Compound; Space group; Functional; Result
MgCdZn4O6; #10; r²SCAN; "shortest Mg–X distance (X in the first shell) 2.153 Å; first-shell Mg bond distance (max.) 2.178 Å"
MgS3; P-421m; PBEsol; elastic stiffness constant C44 -1.94 GPa
Mo4SSe7; #156; PET-OMat-S+D3(BJ) (machine-learned potential); mean atomic volume 19.5 Å3/atom
SrPbSnTiO6; #82; LDA; effective mass of electrons 0.62 m_0